Computed values

crystal, system, functional, remark, result
adsorbate-free Cu(100) surface, "ordered monolayer of the alkyne C12H5F17 (R-C≡CH → RCC* + ½ H2, R = 1H,1H,2H,2H-perfluorodecyl)", rev-vdW-DF2, this kind of calculation missed its lab check, "coverage Γ of lowest E per molecule (tested at 2.25, 2.63 and 3.16) 2.63 molecules/nm²"
"Si(111), with one OH on each top Si atom", "ordered monolayer of the aminosilane C10H17NSi (O-H* + R-SiMe2(NMe2) → O-SiMe2R* + HNMe2, R = phenyl)", rev-vdW-DF2, "this kind of calculation missed its lab check; at one density or more, includes a rearrangement of the surface", "coverage Γ of lowest E per molecule (tested at 2.23, 2.61 and 3.13) 2.23 molecules/nm²"
adsorbate-free Al(111) surface, "ordered monolayer of the phosphonic acid C6H2F5O3P (R-PO(OH)2 → RPO3H* + ½ H2, R = pentafluorophenyl)", optB88-vdW on rev-vdW-DF2 geometries, this kind of calculation missed its lab check, "coverage Γ of lowest E per molecule (tested at 2.9, 3.63 and 4.15) 3.63 molecules/nm²"
adsorbate-free Au(111) surface, "ordered monolayer of the phosphonic acid C11H25O3P (R-PO(OH)2 → RPO3H* + ½ H2, R = undecyl)", optB88-vdW on rev-vdW-DF2 geometries, this kind of calculation missed its lab check; without the herringbone reconstruction, "coverage Γ of lowest E per molecule (tested at 3.43, 3.92 and 4.58) 4.58 molecules/nm²"
bare rutile TiO2(110), "ordered monolayer of the alcohol C18H38O (R-OH → RO* + H*, R = octadecyl, H* on a surface anion)", BEEF-vdW on rev-vdW-DF2 geometries, "this kind of calculation missed its lab check; sensitive to the slab's thickness; at one density or more, not every molecule is bonded to the surface; at one density or more, protons moved, so the layer isn't quite the equation's product", "coverage Γ of lowest E per molecule (tested at 2.61, 3.49 and 5.23) 2.61 molecules/nm²"
adsorbate-free Ni(111) surface, "ordered monolayer of the amine C8H19N (R-NH2 → RNH2*, R = octyl)", r2SCAN+rVV10 on rev-vdW-DF2 geometries, "this kind of calculation missed its lab check; at one density or more, not every molecule is bonded to the surface", "coverage Γ of lowest E per molecule (tested at 3.85, 4.81 and 5.5) 3.85 molecules/nm²"
bare β-Mo2N(001), "ordered monolayer of the thiol C18H38S (R-SH → RS* + ½ H2, R = octadecyl)", rev-vdW-DF2, this kind of calculation missed its lab check; r2SCAN+rVV10's magnetism here may be an artefact, grafting density σ with the lower energy per molecule (tested at 3.69 and 5.54) 3.69 molecules/nm²
"4H-SiC(0001), with one OH on each top Si atom", "ordered monolayer of the aminosilane C10H17NSi (O-H* + R-SiMe2(NMe2) → O-SiMe2R* + HNMe2, R = phenyl)", rev-vdW-DF2, "this kind of calculation missed its lab check; on the hexagonally stacked one of this polytype's two terraces; at one density or more, the reference surface relaxed to a lower form", "coverage Γ of lowest E per molecule (tested at 2.04, 2.44 and 3.05) 2.04 molecules/nm²"